Simulation summary

InCdSbTe [R3m]
functional: an optimally tuned hybrid (PBE-based, with a spin-orbit correction)
calculated optimally tuned hybrid-functional separation between the lowest direct gap and the fundamental gap: 0.00 eV

ordered Mg$_{0.4}$Cd$_{0.2}$Zn$_{0.4}$Se [Imm2]
functional: an optimally tuned hybrid (PBE-based, with a spin-orbit correction)
calculated optimally tuned hybrid-functional separation between the lowest direct gap and the fundamental gap: 0.00 eV